Simulation summary

With EV93, we obtain for Dy1 Ga3 In1 Ti2 [Fmm2, #42] a net moment of 0.6 μB per atom. Calculations on a (0001) film of Fe7Ni2 (about 7 Å thick ({111} on the underlying cubic axes), with Mn for the outermost Fe) with PBEsol+SOC yield a net moment of 2.5 μB per atom.